Relaxed structures from a DFT study of the reaction SiH4 → SiH3* + H* (dissociative adsorption) on bare monoclinic HfO2(-111)

They can include metastable forms, forms that only their symmetry keeps from distorting, and reference structures, such as a clean host or a free molecule. Many lattices were held, and may come from another functional. Learned potentials proposed many of the starting structures, and made any amorphous part.

A slab (4 H, 36 Hf, 72 O and 1 Si atoms), relaxed in r2SCAN+rVV10 with the first 36 atoms held:
113
Lattice="11.8704 0 0 -4.9449 11.0328 0 0 0 27.5" pbc="T T F"
O 7.925 3.174 6
O 2.319 6.852 6
O -3.286 10.529 6
O 10.59 0.415 6.448
O 4.985 4.093 6.448
O -0.62 7.771 6.448
O 4.385 0.5 6.553
O -1.22 4.177 6.553
O 5.045 7.855 6.553
O 8.164 0.628 6.949
Hf 9.442 2.306 6.904
O 2.559 4.306 6.949
Hf 3.837 5.984 6.904
O -3.046 7.983 6.949
Hf -1.768 9.662 6.904
O 1.771 1.988 7.136
O 8.036 5.665 7.136
O 2.431 9.343 7.136
Hf 3.791 2.556 7.16
Hf -1.815 6.234 7.16
Hf 4.451 9.911 7.16
Hf 6.25 0.095 7.445
Hf 0.579 0.316 7.425
Hf 0.645 3.773 7.445
Hf 6.844 3.994 7.425
Hf 6.91 7.45 7.445
Hf 1.239 7.671 7.425
O 5.826 2.099 7.943
O 0.221 5.776 7.943
O 6.486 9.454 7.943
O -0.571 2.208 8.154
O 5.695 5.886 8.154
O 0.089 9.564 8.154
O 8.513 3.061 8.492
O 2.908 6.738 8.492
O -2.697 10.416 8.492
O 3.73 2.864 9.13
O -1.87 6.565 9.129
O 4.396 10.245 9.13
O 6.629 0.178 9.509
O 1.026 3.861 9.495
O 7.294 7.535 9.498
O 0.227 0.261 9.727
O 6.491 3.935 9.723
O 0.892 7.628 9.733
Hf 5.49 2.024 10.034
Hf -0.123 5.706 10.029
Hf 6.146 9.38 10.028
O -1.393 4.11 10.204
O 4.884 7.781 10.208
O 4.227 0.423 10.275
Hf -0.283 2.243 10.266
Hf 5.982 5.913 10.27
Hf 0.363 9.6 10.33
Hf 8.533 3.531 10.503
O 4.028 5.354 10.542
Hf 2.935 7.201 10.472
Hf -2.677 10.884 10.502
O 9.644 1.674 10.566
O -1.586 9.028 10.555
Hf 8.376 0.094 10.739
Hf 2.762 3.76 10.732
Hf -2.843 7.427 10.74
O 1.76 1.834 11.038
O 8.021 5.504 11.032
O 2.449 9.19 11.041
O 7.22 1.917 11.288
O 1.615 5.612 11.265
O -3.988 9.277 11.277
O 4.529 2.938 11.616
O -1.082 6.587 11.632
O 5.176 10.248 11.63
O -0.266 2.723 12.265
O 5.978 6.33 12.29
O 0.39 9.888 12.372
O 8.791 3.558 12.631
O 3.2 7.256 12.599
O -2.397 10.925 12.65
O 2.417 3.702 12.8
O -3.221 7.319 12.807
O 3.08 11.017 12.827
Hf 2.12 9.057 13.218
Hf 1.376 1.793 13.327
Hf 7.671 5.435 13.347
Hf 1.991 5.681 13.328
Hf -3.605 9.328 13.33
Hf 7.596 1.977 13.369
O 0.217 0.098 13.617
Hf 4.457 3.24 13.585
Hf -1.147 6.9 13.606
Hf 5.134 10.572 13.599
O 5.632 1.432 13.732
O 6.487 3.752 13.71
O 0.907 7.47 13.745
O 0.085 5.142 13.787
O 6.352 8.81 13.818
Hf -1.204 3.474 13.855
Hf 5.08 7.131 13.877
Hf -0.678 10.911 13.942
O -1.731 8.868 14.126
O 9.528 1.583 14.16
O 3.857 5.292 14.215
O 3.233 1.758 14.25
O -2.338 5.353 14.316
O 3.932 9.018 14.298
O 0.313 2.613 14.763
O 6.595 6.272 14.778
O 1.221 10.053 14.86
H 7.472 1.092 15.599
H -1.063 10.8 15.75
Si 1.885 10.855 16.12
H 2.993 10.079 16.72
H 5.858 0.252 17.14

A slab (4 H, 36 Hf, 72 O and 1 Si atoms), relaxed in r2SCAN+rVV10 with the first 36 atoms held:
113
Lattice="11.8704 0 0 -4.9449 11.0328 0 0 0 27.5" pbc="T T F"
O 7.925 3.174 6
O 2.319 6.852 6
O -3.286 10.529 6
O 10.59 0.415 6.448
O 4.985 4.093 6.448
O -0.62 7.771 6.448
O 4.385 0.5 6.553
O -1.22 4.177 6.553
O 5.045 7.855 6.553
O 8.164 0.628 6.949
Hf 9.442 2.306 6.904
O 2.559 4.306 6.949
Hf 3.837 5.984 6.904
O -3.046 7.983 6.949
Hf -1.768 9.662 6.904
O 1.771 1.988 7.136
O 8.036 5.665 7.136
O 2.431 9.343 7.136
Hf 3.791 2.556 7.16
Hf -1.815 6.234 7.16
Hf 4.451 9.911 7.16
Hf 6.25 0.095 7.445
Hf 0.579 0.316 7.425
Hf 0.645 3.773 7.445
Hf 6.844 3.994 7.425
Hf 6.91 7.45 7.445
Hf 1.239 7.671 7.425
O 5.826 2.099 7.943
O 0.221 5.776 7.943
O 6.486 9.454 7.943
O -0.571 2.208 8.154
O 5.695 5.886 8.154
O 0.089 9.564 8.154
O 8.513 3.061 8.492
O 2.908 6.738 8.492
O -2.697 10.416 8.492
O 3.731 2.874 9.132
O -1.87 6.562 9.133
O 4.395 10.242 9.13
O 6.629 0.173 9.503
O 1.026 3.863 9.496
O 7.295 7.529 9.499
O 0.228 0.261 9.727
O 6.494 3.939 9.728
O 0.891 7.623 9.729
Hf 5.492 2.025 10.042
Hf -0.123 5.701 10.031
Hf 6.143 9.379 10.029
O -1.396 4.111 10.21
O 4.882 7.781 10.213
O 4.224 0.425 10.26
Hf -0.282 2.246 10.264
Hf 5.982 5.914 10.274
Hf 0.365 9.593 10.296
Hf 8.528 3.522 10.513
O 4.028 5.359 10.548
Hf 2.934 7.206 10.48
O -1.588 9.024 10.543
Hf -2.68 10.884 10.49
O 9.648 1.675 10.566
Hf 8.375 0.098 10.738
Hf 2.766 3.762 10.739
Hf -2.841 7.423 10.746
O 1.762 1.835 11.038
O 2.434 9.194 11.049
O 8.026 5.505 11.052
O 7.224 1.913 11.282
O 1.615 5.608 11.273
O -3.993 9.266 11.276
O 4.524 2.946 11.62
O -1.073 6.59 11.644
O 5.183 10.25 11.63
O -0.255 2.741 12.26
O 5.988 6.333 12.296
O 0.357 9.896 12.332
O 8.783 3.55 12.647
O 3.2 7.257 12.606
O -2.401 10.905 12.612
O 2.425 3.696 12.819
O -3.183 7.338 12.834
O 3.095 11.016 12.813
Hf 1.375 1.797 13.325
Hf 1.998 5.69 13.334
Hf 2.123 9.093 13.253
Hf -3.622 9.333 13.328
Hf 7.603 1.955 13.41
Hf 7.664 5.422 13.355
O 0.225 0.099 13.622
O 5.595 1.394 13.601
Hf 4.451 3.207 13.601
Hf -1.136 6.897 13.618
Hf 5.131 10.575 13.603
O 6.479 3.73 13.73
Hf -1.204 3.473 13.85
O 0.083 5.162 13.792
O 0.901 7.49 13.752
O 6.354 8.81 13.825
Hf -0.67 10.833 13.848
Hf 5.074 7.125 13.883
O 9.583 1.58 14.127
O 3.858 5.295 14.218
O -1.742 8.949 14.227
O 3.225 1.696 14.262
O -2.333 5.356 14.315
O 3.936 9.017 14.303
O 0.326 2.627 14.758
O 6.597 6.271 14.779
O 1.191 10.135 14.767
H 7.49 0.977 15.288
H 4.5 0.142 15.831
Si 6.129 0.41 15.895
H 5.752 1.835 16.255
H 1.586 10.813 17.174

A slab (4 H, 36 Hf, 72 O and 1 Si atoms), relaxed in r2SCAN+rVV10 with the first 36 atoms held:
113
Lattice="11.8704 0 0 -4.9449 11.0328 0 0 0 27.5" pbc="T T F"
O 7.925 3.174 6
O 2.319 6.852 6
O -3.286 10.529 6
O 10.59 0.415 6.448
O 4.985 4.093 6.448
O -0.62 7.771 6.448
O 4.385 0.5 6.553
O -1.22 4.177 6.553
O 5.045 7.855 6.553
O 8.164 0.628 6.949
Hf 9.442 2.306 6.904
O 2.559 4.306 6.949
Hf 3.837 5.984 6.904
O -3.046 7.983 6.949
Hf -1.768 9.662 6.904
O 1.771 1.988 7.136
O 8.036 5.665 7.136
O 2.431 9.343 7.136
Hf 3.791 2.556 7.16
Hf -1.815 6.234 7.16
Hf 4.451 9.911 7.16
Hf 6.25 0.095 7.445
Hf 0.579 0.316 7.425
Hf 0.645 3.773 7.445
Hf 6.844 3.994 7.425
Hf 6.91 7.45 7.445
Hf 1.239 7.671 7.425
O 5.826 2.099 7.943
O 0.221 5.776 7.943
O 6.486 9.454 7.943
O -0.571 2.208 8.154
O 5.695 5.886 8.154
O 0.089 9.564 8.154
O 8.513 3.061 8.492
O 2.908 6.738 8.492
O -2.697 10.416 8.492
O 3.743 2.899 9.13
O -1.866 6.574 9.13
O 4.397 10.263 9.13
O 6.635 0.182 9.499
O 1.034 3.862 9.497
O 7.297 7.532 9.495
O 0.23 0.264 9.732
O 6.494 3.943 9.728
O 0.89 7.628 9.732
Hf 5.495 2.027 10.044
Hf -0.119 5.701 10.027
Hf 6.14 9.383 10.025
O 4.214 0.429 10.192
O -1.395 4.109 10.179
O 4.873 7.788 10.178
Hf -0.283 2.248 10.264
Hf 5.981 5.921 10.269
Hf 0.372 9.607 10.285
Hf 8.531 3.527 10.501
Hf 2.932 7.226 10.491
Hf -2.669 10.886 10.493
O 9.651 1.677 10.587
O 4.041 5.359 10.584
O -1.571 9.022 10.576
Hf 8.366 0.096 10.747
Hf 2.777 3.761 10.733
Hf -2.84 7.426 10.737
O 1.771 1.836 11.037
O 8.027 5.509 11.046
O 2.423 9.21 11.048
O 7.223 1.919 11.28
O 1.618 5.614 11.263
O -3.997 9.262 11.27
O -1.092 6.552 11.641
O 5.168 10.233 11.637
O 4.514 2.879 11.651
O -0.224 2.778 12.254
O 6.022 6.438 12.268
O 0.388 10.087 12.297
O 8.86 3.575 12.633
O 3.229 7.262 12.609
O -2.387 10.889 12.608
O 2.431 3.722 12.813
O -3.166 7.356 12.833
O 8.048 0.034 12.851
Hf 1.417 1.79 13.292
Hf 7.672 5.456 13.328
Hf 2.002 5.713 13.31
Hf 2.089 9.157 13.317
Hf -3.616 9.349 13.314
Hf 7.72 2.03 13.399
O 6.466 3.776 13.495
O 0.232 0.114 13.588
Hf 4.437 3.3 13.621
Hf -1.139 6.893 13.609
O 0.874 7.496 13.608
Hf 5.145 10.582 13.603
O 0.106 5.182 13.849
Hf -1.145 3.491 13.863
Hf 5.08 7.166 13.861
O 6.37 8.832 13.859
Hf -0.622 10.745 13.919
O 5.716 1.425 13.958
O 9.622 1.591 14.146
O 3.276 1.701 14.176
O 3.866 5.3 14.211
O -2.33 5.361 14.315
O -1.743 8.956 14.25
O 3.944 9.039 14.307
O 0.381 2.619 14.746
O 6.58 6.251 14.759
O 1.056 9.983 14.761
H 7.384 2.042 15.381
Si 5.885 1.401 15.701
H 4.553 0.581 15.84
H 5.282 2.768 15.989
H 6.504 0.755 16.885

A slab (4 H, 36 Hf, 72 O and 1 Si atoms), relaxed in r2SCAN+rVV10 with the first 36 atoms held:
113
Lattice="11.8704 0 0 -4.9449 11.0328 0 0 0 27.5" pbc="T T F"
O 7.925 3.174 6
O 2.319 6.852 6
O -3.286 10.529 6
O 10.59 0.415 6.448
O 4.985 4.093 6.448
O -0.62 7.771 6.448
O 4.385 0.5 6.553
O -1.22 4.177 6.553
O 5.045 7.855 6.553
O 8.164 0.628 6.949
Hf 9.442 2.306 6.904
O 2.559 4.306 6.949
Hf 3.837 5.984 6.904
O -3.046 7.983 6.949
Hf -1.768 9.662 6.904
O 1.771 1.988 7.136
O 8.036 5.665 7.136
O 2.431 9.343 7.136
Hf 3.791 2.556 7.16
Hf -1.815 6.234 7.16
Hf 4.451 9.911 7.16
Hf 6.25 0.095 7.445
Hf 0.579 0.316 7.425
Hf 0.645 3.773 7.445
Hf 6.844 3.994 7.425
Hf 6.91 7.45 7.445
Hf 1.239 7.671 7.425
O 5.826 2.099 7.943
O 0.221 5.776 7.943
O 6.486 9.454 7.943
O -0.571 2.208 8.154
O 5.695 5.886 8.154
O 0.089 9.564 8.154
O 8.513 3.061 8.492
O 2.908 6.738 8.492
O -2.697 10.416 8.492
O 3.731 2.874 9.132
O -1.87 6.562 9.134
O 4.394 10.242 9.13
O 6.629 0.173 9.503
O 1.026 3.863 9.496
O 7.295 7.529 9.499
O 0.228 0.261 9.726
O 6.494 3.939 9.728
O 0.892 7.623 9.728
Hf 5.493 2.025 10.042
Hf -0.123 5.701 10.031
Hf 6.143 9.379 10.028
O -1.396 4.111 10.21
O 4.882 7.781 10.213
O 4.225 0.425 10.261
Hf -0.282 2.246 10.264
Hf 5.981 5.914 10.274
Hf 0.365 9.593 10.296
Hf 8.529 3.522 10.513
O 4.027 5.36 10.547
Hf 2.934 7.206 10.48
O -1.588 9.024 10.542
Hf -2.679 10.884 10.49
O 9.648 1.675 10.566
Hf 8.375 0.097 10.738
Hf 2.766 3.762 10.739
Hf -2.841 7.423 10.745
O 1.761 1.835 11.038
O 2.434 9.194 11.05
O 8.026 5.505 11.052
O 7.224 1.913 11.282
O 1.615 5.609 11.273
O -3.993 9.266 11.276
O 4.524 2.947 11.62
O -1.073 6.591 11.644
O 5.183 10.25 11.63
O -0.255 2.742 12.261
O 5.987 6.333 12.296
O 0.356 9.893 12.333
O 8.783 3.55 12.647
O 3.201 7.257 12.607
O -2.4 10.904 12.611
O 2.425 3.696 12.819
O -3.183 7.338 12.834
O 3.095 11.016 12.813
Hf 1.375 1.797 13.325
Hf 1.998 5.69 13.334
Hf 2.123 9.093 13.254
Hf -3.622 9.332 13.327
Hf 7.603 1.955 13.409
Hf 7.664 5.421 13.355
O 0.225 0.099 13.62
O 5.594 1.393 13.596
Hf 4.451 3.206 13.602
Hf -1.136 6.897 13.617
Hf 5.13 10.574 13.603
O 6.478 3.73 13.73
O 0.083 5.161 13.79
O 0.902 7.49 13.753
O 6.354 8.808 13.822
Hf -0.671 10.832 13.847
Hf -1.204 3.473 13.851
Hf 5.074 7.125 13.884
O 9.582 1.579 14.127
O 3.858 5.293 14.219
O -1.743 8.948 14.227
O 3.225 1.695 14.261
O -2.333 5.356 14.315
O 3.936 9.017 14.304
O 0.326 2.626 14.758
O 6.598 6.271 14.78
O 1.191 10.139 14.769
H 7.49 0.986 15.29
H 4.499 0.146 15.829
Si 6.126 0.419 15.891
H 5.746 1.846 16.241
H 1.58 10.826 17.173

A slab (4 H, 36 Hf, 72 O and 1 Si atoms), relaxed in r2SCAN+rVV10 with the first 36 atoms held:
113
Lattice="11.8704 0 0 -4.9449 11.0328 0 0 0 27.5" pbc="T T F"
O 7.925 3.174 6
O 2.319 6.852 6
O -3.286 10.529 6
O 10.59 0.415 6.448
O 4.985 4.093 6.448
O -0.62 7.771 6.448
O 4.385 0.5 6.553
O -1.22 4.177 6.553
O 5.045 7.855 6.553
O 8.164 0.628 6.949
Hf 9.442 2.306 6.904
O 2.559 4.306 6.949
Hf 3.837 5.984 6.904
O -3.046 7.983 6.949
Hf -1.768 9.662 6.904
O 1.771 1.988 7.136
O 8.036 5.665 7.136
O 2.431 9.343 7.136
Hf 3.791 2.556 7.16
Hf -1.815 6.234 7.16
Hf 4.451 9.911 7.16
Hf 6.25 0.095 7.445
Hf 0.579 0.316 7.425
Hf 0.645 3.773 7.445
Hf 6.844 3.994 7.425
Hf 6.91 7.45 7.445
Hf 1.239 7.671 7.425
O 5.826 2.099 7.943
O 0.221 5.776 7.943
O 6.486 9.454 7.943
O -0.571 2.208 8.154
O 5.695 5.886 8.154
O 0.089 9.564 8.154
O 8.513 3.061 8.492
O 2.908 6.738 8.492
O -2.697 10.416 8.492
O 3.739 2.899 9.129
O -1.866 6.573 9.131
O 4.399 10.254 9.131
O 6.636 0.183 9.498
O 1.03 3.861 9.497
O 7.296 7.538 9.497
O 0.227 0.264 9.73
O 6.493 3.941 9.732
O 0.888 7.62 9.73
Hf 5.485 2.027 10.035
Hf -0.119 5.702 10.029
Hf 6.145 9.381 10.029
O 4.214 0.429 10.188
O -1.392 4.108 10.193
O 4.872 7.787 10.18
Hf -0.285 2.245 10.271
Hf 5.979 5.922 10.271
Hf 0.375 9.6 10.27
Hf 8.537 3.535 10.501
Hf 2.933 7.22 10.498
Hf -2.672 10.895 10.498
O 9.645 1.673 10.58
O 4.04 5.354 10.588
O -1.568 9.029 10.578
Hf 8.37 0.081 10.743
Hf 2.77 3.754 10.743
Hf -2.838 7.436 10.739
O 1.759 1.841 11.04
O 8.027 5.518 11.04
O 2.42 9.199 11.042
O 7.225 1.919 11.275
O 1.618 5.6 11.273
O -3.989 9.275 11.274
O 4.496 2.869 11.638
O -1.092 6.562 11.64
O 5.17 10.234 11.643
O -0.25 2.736 12.275
O 6.02 6.445 12.268
O 0.403 10.084 12.277
O 8.835 3.574 12.623
O 3.218 7.262 12.617
O -2.386 10.929 12.614
O 8.031 0.013 12.834
O 2.429 3.688 12.836
O -3.173 7.364 12.829
Hf 1.411 1.79 13.336
Hf 7.611 2.017 13.335
Hf 7.677 5.469 13.32
Hf 2.001 5.696 13.321
Hf 2.07 9.15 13.339
Hf -3.603 9.366 13.324
O 6.463 3.811 13.503
O 0.217 0.119 13.613
Hf 4.454 3.237 13.621
Hf -1.143 6.905 13.611
O 0.875 7.479 13.624
Hf 5.125 10.586 13.612
O 5.692 1.488 13.836
O 0.091 5.163 13.839
Hf -1.186 3.48 13.864
Hf 5.076 7.161 13.863
O 6.362 8.838 13.86
Hf -0.537 10.834 13.862
O 9.496 1.599 14.205
O 3.863 5.299 14.214
O -1.737 8.967 14.22
O 3.265 1.675 14.318
O -2.339 5.365 14.319
O 3.929 9.044 14.321
O 0.332 2.606 14.769
O 6.582 6.254 14.764
O 0.987 9.97 14.771
H 7.394 2.479 15.826
H 5.124 3.365 15.902
Si 6.121 2.504 16.604
H 5.595 1.139 16.781
H 6.401 3.152 17.904

A slab (4 H, 36 Hf, 72 O and 1 Si atoms), relaxed in r2SCAN+rVV10 with the first 36 atoms held:
113
Lattice="11.8704 0 0 -4.9449 11.0328 0 0 0 27.5" pbc="T T F"
O 7.925 3.174 6
O 2.319 6.852 6
O -3.286 10.529 6
O 10.59 0.415 6.448
O 4.985 4.093 6.448
O -0.62 7.771 6.448
O 4.385 0.5 6.553
O -1.22 4.177 6.553
O 5.045 7.855 6.553
O 8.164 0.628 6.949
Hf 9.442 2.306 6.904
O 2.559 4.306 6.949
Hf 3.837 5.984 6.904
O -3.046 7.983 6.949
Hf -1.768 9.662 6.904
O 1.771 1.988 7.136
O 8.036 5.665 7.136
O 2.431 9.343 7.136
Hf 3.791 2.556 7.16
Hf -1.815 6.234 7.16
Hf 4.451 9.911 7.16
Hf 6.25 0.095 7.445
Hf 0.579 0.316 7.425
Hf 0.645 3.773 7.445
Hf 6.844 3.994 7.425
Hf 6.91 7.45 7.445
Hf 1.239 7.671 7.425
O 5.826 2.099 7.943
O 0.221 5.776 7.943
O 6.486 9.454 7.943
O -0.571 2.208 8.154
O 5.695 5.886 8.154
O 0.089 9.564 8.154
O 8.513 3.061 8.492
O 2.908 6.738 8.492
O -2.697 10.416 8.492
O 3.738 2.893 9.13
O -1.868 6.574 9.13
O 4.399 10.251 9.128
O 6.632 0.184 9.497
O 1.031 3.859 9.497
O 7.296 7.539 9.498
O 0.228 0.262 9.732
O 6.493 3.941 9.729
O 0.886 7.62 9.73
Hf 5.485 2.025 10.029
Hf -0.119 5.703 10.027
Hf 6.148 9.38 10.03
O 4.213 0.43 10.199
O -1.392 4.108 10.184
O 4.876 7.784 10.189
Hf -0.287 2.243 10.271
Hf 5.979 5.921 10.272
Hf 0.373 9.6 10.276
Hf 8.539 3.541 10.498
Hf 2.933 7.218 10.497
Hf -2.673 10.888 10.504
O 9.644 1.673 10.584
O 4.037 5.352 10.576
O -1.568 9.029 10.58
Hf 8.369 0.079 10.736
Hf 2.767 3.758 10.738
Hf -2.842 7.435 10.744
O 1.762 1.837 11.042
O 8.024 5.518 11.04
O 2.419 9.197 11.038
O 7.222 1.923 11.272
O 1.617 5.601 11.271
O -3.988 9.277 11.281
O 4.516 2.889 11.638
O -1.095 6.557 11.635
O 5.158 10.227 11.631
O -0.249 2.752 12.271
O 6.007 6.402 12.279
O 0.406 10.085 12.283
O 8.825 3.578 12.617
O 3.223 7.255 12.614
O -2.381 10.928 12.639
O 8.032 0.009 12.826
O 2.431 3.689 12.823
O -3.185 7.361 12.831
Hf 1.412 1.792 13.324
Hf 7.61 2.014 13.322
Hf 7.676 5.47 13.342
Hf 2.006 5.689 13.322
Hf 2.071 9.143 13.335
Hf -3.601 9.367 13.343
O 0.194 0.131 13.542
Hf 4.463 3.235 13.607
O 6.484 3.798 13.63
Hf -1.136 6.897 13.603
O 0.882 7.469 13.619
Hf 5.117 10.586 13.597
O 5.697 1.485 13.841
O 0.1 5.152 13.845
O 6.353 8.844 13.836
Hf -1.187 3.478 13.865
Hf 5.075 7.162 13.865
Hf -0.519 10.844 13.882
O 9.473 1.608 14.214
O 3.87 5.288 14.218
O -1.694 8.918 14.179
O 3.268 1.706 14.313
O -2.335 5.361 14.323
O 3.929 9.04 14.318
O 0.324 2.587 14.767
O 6.595 6.293 14.773
O 1.002 9.962 14.775
H -3.636 10.052 15.692
H -1.363 10.734 16.221
Si -2.535 9.953 16.699
H -2.187 8.546 16.959
H -3.041 10.616 17.922

A slab (4 H, 36 Hf, 72 O and 1 Si atoms), relaxed in r2SCAN+rVV10 with the first 36 atoms held:
113
Lattice="11.8704 0 0 -4.9449 11.0328 0 0 0 27.5" pbc="T T F"
O 7.925 3.174 6
O 2.319 6.852 6
O -3.286 10.529 6
O 10.59 0.415 6.448
O 4.985 4.093 6.448
O -0.62 7.771 6.448
O 4.385 0.5 6.553
O -1.22 4.177 6.553
O 5.045 7.855 6.553
O 8.164 0.628 6.949
Hf 9.442 2.306 6.904
O 2.559 4.306 6.949
Hf 3.837 5.984 6.904
O -3.046 7.983 6.949
Hf -1.768 9.662 6.904
O 1.771 1.988 7.136
O 8.036 5.665 7.136
O 2.431 9.343 7.136
Hf 3.791 2.556 7.16
Hf -1.815 6.234 7.16
Hf 4.451 9.911 7.16
Hf 6.25 0.095 7.445
Hf 0.579 0.316 7.425
Hf 0.645 3.773 7.445
Hf 6.844 3.994 7.425
Hf 6.91 7.45 7.445
Hf 1.239 7.671 7.425
O 5.826 2.099 7.943
O 0.221 5.776 7.943
O 6.486 9.454 7.943
O -0.571 2.208 8.154
O 5.695 5.886 8.154
O 0.089 9.564 8.154
O 8.513 3.061 8.492
O 2.908 6.738 8.492
O -2.697 10.416 8.492
O 3.732 2.873 9.132
O -1.869 6.568 9.129
O 4.4 10.247 9.129
O 6.63 0.18 9.506
O 1.029 3.86 9.496
O 7.295 7.538 9.499
O 0.227 0.262 9.729
O 6.49 3.937 9.725
O 0.89 7.625 9.736
Hf 5.487 2.025 10.031
Hf -0.121 5.708 10.03
Hf 6.147 9.381 10.029
O 4.222 0.426 10.25
O -1.39 4.109 10.198
O 4.88 7.782 10.198
Hf -0.284 2.244 10.269
Hf 5.982 5.917 10.271
Hf 0.365 9.605 10.324
Hf 8.537 3.538 10.498
Hf 2.936 7.199 10.474
Hf -2.675 10.888 10.504
O 9.643 1.674 10.568
O 4.033 5.349 10.557
O -1.581 9.031 10.568
Hf 8.378 0.09 10.733
Hf 2.763 3.755 10.738
Hf -2.841 7.43 10.74
O 1.756 1.836 11.04
O 8.021 5.509 11.03
O 2.449 9.187 11.028
O 7.222 1.92 11.275
O 1.617 5.605 11.268
O -3.986 9.281 11.277
O 4.524 2.908 11.632
O -1.088 6.577 11.634
O 5.175 10.244 11.635
O -0.274 2.716 12.274
O 5.988 6.369 12.283
O 0.412 9.958 12.352
O 8.812 3.565 12.619
O 3.204 7.257 12.601
O -2.391 10.937 12.654
O 2.415 3.695 12.808
O -3.216 7.328 12.808
O 3.079 11.021 12.817
Hf 2.125 9.065 13.213
Hf 1.38 1.793 13.332
Hf 7.595 1.99 13.329
Hf 7.675 5.45 13.339
Hf 1.991 5.677 13.327
Hf -3.602 9.34 13.326
O 0.21 0.105 13.615
Hf 4.462 3.247 13.599
O 6.483 3.773 13.642
Hf -1.15 6.904 13.609
Hf 5.125 10.576 13.608
O 0.899 7.462 13.689
O 5.687 1.445 13.849
O 0.085 5.138 13.8
O 6.356 8.821 13.835
Hf -1.207 3.48 13.865
Hf 5.084 7.143 13.877
Hf -0.645 10.919 13.959
O -1.725 8.882 14.112
O 9.459 1.588 14.211
O 3.865 5.284 14.204
O 3.246 1.751 14.262
O -2.34 5.357 14.319
O 3.933 9.025 14.288
O 0.305 2.603 14.767
O 6.595 6.271 14.772
O 1.127 9.917 14.843
H -0.988 10.735 15.785
Si 0.935 9.25 16.346
H -0.242 8.349 16.435
H 2.135 8.38 16.541
H 0.927 10.265 17.418

A slab (4 H, 36 Hf, 72 O and 1 Si atoms), relaxed in r2SCAN+rVV10 with the first 36 atoms held:
113
Lattice="11.8704 0 0 -4.9449 11.0328 0 0 0 27.5" pbc="T T F"
O 7.925 3.174 6
O 2.319 6.852 6
O -3.286 10.529 6
O 10.59 0.415 6.448
O 4.985 4.093 6.448
O -0.62 7.771 6.448
O 4.385 0.5 6.553
O -1.22 4.177 6.553
O 5.045 7.855 6.553
O 8.164 0.628 6.949
Hf 9.442 2.306 6.904
O 2.559 4.306 6.949
Hf 3.837 5.984 6.904
O -3.046 7.983 6.949
Hf -1.768 9.662 6.904
O 1.771 1.988 7.136
O 8.036 5.665 7.136
O 2.431 9.343 7.136
Hf 3.791 2.556 7.16
Hf -1.815 6.234 7.16
Hf 4.451 9.911 7.16
Hf 6.25 0.095 7.445
Hf 0.579 0.316 7.425
Hf 0.645 3.773 7.445
Hf 6.844 3.994 7.425
Hf 6.91 7.45 7.445
Hf 1.239 7.671 7.425
O 5.826 2.099 7.943
O 0.221 5.776 7.943
O 6.486 9.454 7.943
O -0.571 2.208 8.154
O 5.695 5.886 8.154
O 0.089 9.564 8.154
O 8.513 3.061 8.492
O 2.908 6.738 8.492
O -2.697 10.416 8.492
O 3.732 2.869 9.132
O -1.87 6.567 9.128
O 4.399 10.246 9.131
O 6.63 0.18 9.508
O 1.029 3.859 9.496
O 7.294 7.539 9.499
O 0.227 0.261 9.729
O 6.489 3.936 9.724
O 0.89 7.627 9.735
Hf 5.488 2.025 10.031
Hf -0.121 5.707 10.028
Hf 6.146 9.381 10.031
O -1.39 4.109 10.197
O 4.88 7.782 10.198
O 4.225 0.424 10.262
Hf -0.283 2.243 10.268
Hf 5.981 5.916 10.27
Hf 0.363 9.604 10.327
Hf 8.537 3.538 10.498
Hf 2.936 7.199 10.473
Hf -2.675 10.884 10.506
O 9.643 1.674 10.57
O 4.031 5.349 10.554
O -1.584 9.03 10.561
Hf 8.379 0.09 10.735
Hf 2.763 3.755 10.737
Hf -2.843 7.431 10.738
O 1.759 1.833 11.041
O 8.02 5.51 11.027
O 2.447 9.188 11.033
O 7.221 1.919 11.279
O 1.616 5.608 11.265
O -3.987 9.282 11.282
O 4.528 2.913 11.63
O -1.088 6.58 11.629
O 5.172 10.24 11.639
O -0.267 2.722 12.27
O 5.986 6.365 12.283
O 0.397 9.923 12.364
O 8.809 3.57 12.617
O 3.205 7.257 12.599
O -2.39 10.928 12.661
O 2.417 3.699 12.804
O -3.221 7.327 12.804
O 3.078 11.021 12.821
Hf 2.113 9.059 13.209
Hf 1.379 1.792 13.331
Hf 7.599 1.99 13.333
Hf 7.676 5.45 13.337
Hf 1.991 5.679 13.325
Hf -3.602 9.335 13.335
O 0.207 0.103 13.611
Hf 4.465 3.253 13.596
O 6.486 3.775 13.642
Hf -1.148 6.902 13.602
Hf 5.121 10.577 13.611
O 0.903 7.463 13.711
O 0.088 5.139 13.797
O 6.348 8.821 13.838
O 5.686 1.452 13.864
Hf -1.205 3.479 13.86
Hf 5.083 7.141 13.878
Hf -0.658 10.921 13.971
O -1.724 8.862 14.116
O 9.482 1.599 14.186
O 3.249 1.758 14.245
O 3.863 5.288 14.21
O -2.339 5.358 14.316
O 3.918 9.022 14.304
O 0.309 2.606 14.765
O 6.595 6.272 14.772
O 1.171 9.985 14.849
H -1.139 10.76 15.75
H 7.914 0.263 16.081
Si 1.834 10.35 16.311
H 2.366 9.122 16.949
H 0.864 11.011 17.205
